We ran r2SCAN+U on Fe1 Gd1 K1 O3 [Cmcm] and found that its dNN(Fe–O) is 1.89 Å, its dNN(Gd–O) is 2.32 Å and its dNN(K–O) is 2.85 Å.
We ran r²SCAN on Ca3 Ge8 Ir3 [C2/m] and found that its Ca 3d partial density of states at the Fermi level per eV per Ca atom is 0.16, its Ir 5d partial density of states at the Fermi level per eV per Ir atom is 0.31, its Ge 4s partial density of states at the Fermi level per eV per Ge atom is 0.056 and its Ge 4p partial density of states at the Fermi level per eV per Ge atom is 0.22.
Experiment gives LiNbO3 (R3c) a density of 4.64 g/cm³ (trigonal, X-ray density). When ferroelectric LiNbO3 [R3c] is calculated with r²SCAN, the E above hull is 0.0 meV per atom, the cohesive energy per atom is 6.10 eV atom⁻¹ and the ρ is 4.64 g/cc.
We ran r2SCAN+rVV10 on C14H10CuN2O11Sr [P-1] and found that its calculated Eg (direct) is 1.88 eV.
When LiTlSrF6 [P312] is calculated with r²SCAN, the E_f is -2.98 eV atom⁻¹.
We ran r²SCAN on Ag1 Cu3 [C2/c] and found that its Drude plasma frequency is 8.37 eV, its root-mean-square Fermi velocity is 11.2 ×10⁵ m/s, its λ × ρ0 is 8.09 ×10⁻¹⁶ Ω m², its minimum plasma frequency is 8.12 eV, its largest principal plasma frequency is 8.77 eV and its best-axis ρλ is 7.31 ×10⁻¹⁶ Ω m².
We ran r²SCAN on Al1 Cu1 Hf2 [P4/mmm] and found that its density of states at the Fermi energy is 0.63 per eV per atom.
We ran r²SCAN on B2 Cu2 Ga1 Rh5 [P4/mbm] and found that its real part of the dielectric function at 633 nm is -0.80 and its imaginary part of the relative permittivity at 633 nm is 16.
We ran r²SCAN on Ba3Ti2O7 [I4/mmm] and found that its Vzz(Ti) is -2.39 ×10²¹ V/m², its Ti quadrupolar asymmetry parameter ηQ is 0.00, its absolute value of eQV_zz/h at the titanium nucleus is 14.3 MHz and its frequency of the uppermost Ti NQR line is 3.06 MHz.
We ran r²SCAN on Au4 Ba1 Ge3 [P4/mmm] and found that its unscreened Drude plasma frequency ħω_p is 4.95 eV, its minimum unscreened plasma energy over polarizations is 4.09 eV, its energy of the lowest plasmon mode is 11.70 eV, its plasmonic FOM (−Re ε/Im ε) at 633 nm is 0.01, its fraction of incident sunlight absorbed by an opaque specimen is 40 % and its VLT (10 nm film) is 24 %.
When C19H13CoNO5 [C2/c] is calculated with r2SCAN+rVV10, the E above hull is 227 meV per atom, the cohesive energy per atom is 5.37 eV atom⁻¹ and the ρ is 1.80 g/cc.
We ran r²SCAN on Ga6 Ni6 Y1 [Immm] and found that its Y 4d orbital occupancy per atom is 2.4, its barycentre of the filled part of the Y 4d band referenced to the Fermi energy is -3.13 eV, its Ni 3d orbital occupancy per atom is 8.8, its barycentre of the filled part of the Ni 3d band referenced to the Fermi energy is -2.11 eV, its Ga 4s orbital occupancy per atom is 1.1 and its barycentre of the filled part of the Ga 4s band referenced to the Fermi energy is -6.82 eV.
When MgNiGeO4 [Imma] is calculated with HSE, the maximum absolute site-projected moment within Ni spheres is 1.70 Bohr magnetons.
When Ag3 Ba1 In3 [Pmmn] is calculated with r²SCAN, the dNN(Ag–In) is 2.82 Å and the dNN(Ba–Ag) is 3.45 Å.
When As4 Ba1 Fe8 [I4/m] is calculated with r²SCAN, the volume is 16.3 Å³ per atom.
When N4 Np1 Pm2 [Pbam] is calculated with r²SCAN (remark: 4f levels left out), the E above hull is 0.0 meV per atom, the ρ is 9.21 g/cc and the total mag. moment w/o 4f contribution is 0.00 μB per formula unit.